DFT results

AgS2O6F2 in P21/c, (010) surface, ending in half a plane of F over O, half a plane of O, S, S, O, O, 2 O (out of 3 O), half a plane of F and 2 Ag, from the bulk band edges; r²SCAN; ionization potential 8.14 eV
CaSiP₂(001) slab in I-42d, #122, terminated by half a layer of P over CaSi, from the bulk band edges; HSE; ionization potential 5.08 eV
AgC₂N₃(001) slab in Pnma, #62, terminated by N over CN and AgC, from the bulk band edges; r²SCAN+rVV10; ionization potential 6.53 eV
monoclinic NaSbS2 in C2/c, (010) surface, ending in Na over Sb, from the bulk band edges; r²SCAN; ionization potential 4.47 eV
Rb₅GeP₃(100) slab in Pnma, #62, terminated by Rb over Rb and P, from the bulk band edges; HSE; ionization potential 2.69 eV
Cu₃Nb₂O₈(112) slab in P-1, #2, terminated by O over O, from the bulk band edges; r²SCAN; ionization potential 7.56 eV
SrSnO₂(001) slab in Pmmn, #59, terminated by Sn over 2 O, from the bulk band edges; r²SCAN+rVV10; ionization potential 5.50 eV
TaVO4 in P21/c, (10-1) surface, ending in 2 O over TaV, from the bulk band edges; HSE; ionization potential 7.41 eV
ordered Ba₀.₂₅Sr₀.₇₅O(210) slab in Pm-3m, #221, terminated by BaO (out of BaSrO₂) over Sr₂O₂, from the bulk band edges; HSE; ionization potential 3.46 eV
BaSeO₃(11-1) slab in P2₁/m, #11, terminated by O over SeO, from the bulk band edges; r²SCAN; ionization potential 6.01 eV
CaCo(CO₃)₂(0001) slab in R-3, #148, terminated by half a layer of Co over CO₃, from the bulk band edges; r²SCAN+U; ionization potential 6.37 eV
SrV₂O₆(001) slab in Pnma, #62, terminated by O over O and VO, from the bulk band edges; r²SCAN; ionization potential 7.53 eV
cubic CdTe(100) slab, terminated by half a layer of Cd over Te, from the bulk band edges; HSE; ionization potential 5.53 eV [experiment: CdTe (F-43m): ionisation energy = 5.78 eV]
BaIn₂P₂(10-1) slab in P2₁/m, #11, terminated by In over 2 P, from the bulk band edges; r²SCAN+rVV10; ionization potential 3.70 eV
CaZn₂F₆(10-11) slab in P-31m, #162, terminated by F over F and Zn, from the bulk band edges; r²SCAN; ionization potential 8.46 eV
PbSe₂(10-1) slab in C2/m, #12, terminated by Se over Se and Pb, from the bulk band edges; r²SCAN+rVV10; ionization potential 5.33 eV